Calculated properties

Compound, Symmetry, System, Functional, Calculated band gap [eV]
ordered SbIn0.5Ga0.5S3, "R3, rhombohedral", -, WC, 0.94
CuCsFr2F6, "Fm-3m, cubic", -, HSE06 hybrid DFT, 4.02
TiGeO4, C2221, -, DFT-LDA, 4.01
Sr3As2, "P-3m1, trigonal", -, DD-PBE0, 1.17
W2MoCr, Fm-3m, -, DFT (PBEsol), 0.00
Pb3CdS2Se2, R3m, -3% uniaxial strain along [11-20], HSE06 hybrid DFT, 1.09
PtRuMoNb, "Pmmm, orthorhombic", -, HSE12s+SOC, 0.00
RuNb2TaN4, "P3m1, trigonal", -, HSE06 hybrid DFT, 0.00
ordered PbSe0.8Te0.2, "R-3m, rhombohedral", pressure: 8 GPa, HISS, 0.46
HgMoO4, C2/c, +0.8% uniaxial strain along [100], HSE06 hybrid DFT, 3.48
Li2ThSr2Te5, "C2/m, monoclinic", -, HSE06 hybrid DFT, 1.38
YBiSbInO6, "R3, rhombohedral", pressure: 2 GPa, HSE06 hybrid DFT, 4.20
ordered Mg0.2Hg0.8S0.2Te0.8, "I-4m2, tetragonal", "(001) biaxial strain, ε = -1.5%", optB86b-vdW, 0.00
HgZnMgO3, "P2/m, monoclinic", uniaxial strain ∥ [001]: +1%, r2SCAN meta-GGA, 1.37
AlCoVLi, "F-43m, cubic", "(001) biaxial strain, ε = -1.2%", DFT (PBEsol), 0.19
ordered Ga0.5Al0.5N, "Pmmn, orthorhombic", "(100) biaxial strain, ε = -1%", HSE06 hybrid DFT, 3.68